DFT results

At the ωB97M-V/C-PCM//B3LYP-D4 level, aq. H2O2 oxidation of In(OH)2(H2O)-PH2 (In-P bond, InP cluster model) (reactants plus 3 explicit H2O, etchant conc. 1 M, multistep oxidative route) (remark: this method missed its lab check; probably too high, as this functional overestimates saddles with a long O-O bond; includes the metal's uptake of water; the metal may hold too few waters) shows a Gibbs energy of the first transition state relative to the separated reactants (P-O forms, O-O breaks and 2 H transfers, 25 °C) of 104.9 kJ/mol. At the PBEsol + Boltzmann transport with a constant relaxation time level, Mg (space group I4/mmm) (r2SCAN structure) (remark: the same calculation in r2SCAN missed its lab check on Hall coefficients for a constant mean free path; in the main functional it relaxed into a higher symmetry; the lattice has imaginary phonons at 295 K in one or more functionals) shows a 295 K ordinary Hall coeff. (low field, B along a, − for electrons, + for holes) of -0.627 ×10⁻¹⁰ m³/C, a RH (ordinary, B → 0, B ∥ c, T = 295 K, negative if electron-like) of -0.628 ×10⁻¹⁰ m³/C and an ordinary RH at 295 K (low-field limit, directional average, negative if electron-like) of -0.627 ×10⁻¹⁰ m³/C. According to r²SCAN, an interstitial H atom near the interface of a SiO2 layer on Si(111) (amorphous SiO2 layer, 0.1 Å away from interface 2, bonded to 2 silicon atom(s) when the charge is +1 and 1 when it is -1) (remark: one site in one model; the same calculation in HSE06 missed its lab check) has a thermodynamic transition level ε(+1/-1) relative to the Si valence band maximum of 0.63 eV. According to HSE06, a C_i center in zinc blende InP (remark: a lower state may be missing; this method missed its lab check) has a highest stable defect charge state of 2 e and a minimum stable charge state of 0.00 e. According to r²SCAN, a S_O center in InGaZnO4 (space group P2/m) (cation-ordered model, O sublattice site surrounded by 1 Ga + 3 In at 2.15 Å on average, spin moment 1 μB at charge +5 and 0 μB at charge +4, higher-energy local minimum at charge +4) (remark: it has rearranged away from the named sites; one charge is never the lowest (negative U); an unsure charge correction; one charge would lose its carrier to a band) has a total mass-weighted distortion ΔQ (+5/+4) of 2.69 amu^½ Å and a ΔR_max between charge states +5 and +4 of 0.31 Å. At the r²SCAN+rVV10 on rescaled rev-vdW-DF2 geometries level, a single chlorine solute atom on a substitutional site 2.2 Å below the (0001) surface of titanium (optimized geometry has Cl off its nominal site) (remark: the same calculation in rev-vdW-DF2 missed its lab check on pure metals; magnetic, but relaxed without spin; a whole plane shifted sideways, so it may depend on the slab's size; metastable, as a structure with a displaced host atom lies lower) shows a substitution energy ΔE_sub (Cl source: HCl gas minus 0.5 H2, Ti sink: solid Ti) of 0.75 eV. According to HSE06, O-deficient site (V_O) with added H close to the a-HfO2/a-In3GaZn2O8 interface (0.8 Å from interface 1 on the amorphous HfO2 side) (remark: one site in one model; shallow levels aren't counted; the passivant doesn't stay bonded at the defect; the defect moves or rebonds away from this site) has a stable charge state across the a-In3GaZn2O8 band gap of 3 e. According to HSE06, a peroxy linkage formed by self-trapped holes (charge state +2) in an amorphous oxide of In and Ga in the atomic ratio 1:2 (averaged over sites at the valence band maximum, Fermi level at the CBM, relative to the defect-free film) (remark: a learned potential made the glass; not checked against measurements, and a related check on crystals missed) has a defect formation energy, q = +2 of 3.54 eV.